Simulation summary

Q: What does ωB97M-V/SMD//B3LYP-D4 give for the aqueous cleavage of the Si-O bond of Si(C3H7)(OH)2-OSiH3 (a cluster model of a low-k film or a silane's monolayer) by HF (with 3 extra explicit water molecules and 1 M etchant, via an associative route) (remark: this method missed its lab check)?
A: The electronic energy of the reactant complex relative to the separated reactants is -35.1 kJ/mol, the electronic energy of the first transition state relative to the separated reactants (Si-F forms and H transfer) is 1.1 kJ/mol, the electronic energy of the first intermediate relative to the separated reactants (adduct) is -8.2 kJ/mol, the electronic energy of the second transition state relative to the separated reactants (H transfer) is -7.7 kJ/mol, the electronic energy of the second intermediate relative to the separated reactants (adduct) is -19.7 kJ/mol and the electronic energy of the third transition state relative to the separated reactants (Si-O breaks) is -16.6 kJ/mol.